Simulation summary

| Formula | System | Functional | Remark | Result |
|---|---|---|---|---|
| monoclinic (P21/c) HfO2 with Y on 6.25% of the cation sites and compensating vacancies on 1.56% of the O sites | clamped to the polar phase's (001) plane at 0% biaxial strain, in its own lowest orientation, one quasi-random Hf30Y2O63 cell | GGA-PBEsol | not checked against measurements | mean static relative permittivity at constant strain 18.0; out-of-plane static permittivity at fixed strain, long axis along the film normal and twofold axis in plane 15.3; average high-frequency dielectric constant ε_∞ 4.91; smallest principal value of ε_r^S (static) 15.0; median principal value of the static relative permittivity tensor, constant strain 19.3; largest principal static relative permittivity ε^S 19.8 |
| Mo(110) with one threefold-site O atom per two top-layer Mo atoms (2×1 periodicity) | C atom (bonded to H and 2 C) of intact adsorbed hexafluoroacetylacetone (enol), coverage 0.89 per nm² | r²SCAN+rVV10 | at best metastable, as a reacted form is lower | bond length d(C-H) 1.08 Å; smallest bond length d(C–C) 1.34 Å; upper end of the C–C bond-length range 1.48 Å; height above the topmost non-hydrogen atom of the adsorbate-free surface 2.0 Å |
| the gas-phase ion-pair formation e⁻ + AsH2(OH) → AsH(OH)⁺ + H⁻ + e⁻ | - | PBE0-D3(BJ)//ωB97X-D3(BJ) | not checked against measurements | 0 K thermochemical limit for the reaction 10.63 eV |
| reaction Cu(hfac)(vtms)* + O* → Cu(CF3C(O)CC(CF3)O)(vtms)* + OH* on Cu(111) | hfac: hexafluoroacetylacetonate, vtms: vinyltrimethylsilane, SiC5H12 | harmonic transition-state theory on RPBE//rev-vdW-DF2 | - | log10 of the forward rate constant in s⁻¹ at 200 °C, per site at unit coverages -5.9; log10 of the forward rate constant in s⁻¹ at 300 °C, per site at unit coverages -2.7; log10 of the forward rate constant in s⁻¹ at 400 °C, per site at unit coverages -0.4; log₁₀(k_−1/s⁻¹), reverse step, per site with θ = 1 for each reacting adsorbate, T = 300 °C -0.6 |